CH3CH(CH3)OH* → CH3C(CH3)OH* + H* on acac-precovered Ru(0001) (2.5 acac/nm²), 1.59 nm² cell, acac: acetylacetonate
functional: r²SCAN+rVV10//rev-vdW-DF2
remark: the same calculation in rev-vdW-DF2 missed its lab check on clean surfaces' barriers; the barrier may be too high, as the path starts above the reactants' lowest state
activation energy (E_a) relative to the adsorbed reactant state: 1.38 eV
energy of the activated complex relative to the reactant in the gas phase: 0.50 eV

CCCHCHCHCC(ads) → CCHCHCHCC(ads) + C(ads) on Rh(100)
functional: r²SCAN+rVV10//rev-vdW-DF2
remark: the same calculation in rev-vdW-DF2 missed its lab check; the barrier may be far too high, as the path may not begin at the reactant's lowest pose
activation energy (E_a) relative to the adsorbed reactant state: 1.61 eV

H loss from cyclo[CCCH2CH2CCCHCH]* to the surface, giving cyclo[CCCH2CHCCCHCH]* + H*, on Ir(100)
functional: optB88-vdW//rev-vdW-DF2
remark: the same calculation in rev-vdW-DF2 missed its lab check
activation energy (E_a) relative to the adsorbed reactant state: 1.01 eV

(CH3)3CN ligand dissociation Mo((CH3)3CN)2Cl2* → Mo((CH3)3CN)Cl2* + (CH3)3CN* on molybdenum(110) at an Si precoverage of 11.4 nm⁻², A = 1.75 nm²
functional: r²SCAN+rVV10//rev-vdW-DF2
remark: the same calculation in rev-vdW-DF2 missed its lab check on clean surfaces' barriers; the surface itself rearranges; an adsorbed state may be short-lived; the barrier may be too high, as the path starts above the reactants' lowest state
activation energy (E_a) relative to the adsorbed reactant state: 0.92 eV